Calculated properties

Q: What does scalar-relativistic r2SCAN give for a pair of neutral La and Pb atoms in vacuum (state: lowest found, ratio: interaction energy / unscreened nuclear repulsion energy) (remark: not checked against measurements)?
A: The Coulomb screening factor for atoms 0.4 Å apart is 0.0571, the Coulomb screening factor for atoms 0.45 Å apart is 0.0452, the Coulomb screening factor for atoms 0.5 Å apart is 0.0365, the Coulomb screening factor for atoms 0.6 Å apart is 0.0241, the Coulomb screening factor for atoms 0.7 Å apart is 0.0163 and the Coulomb screening factor for atoms 0.8 Å apart is 0.0114.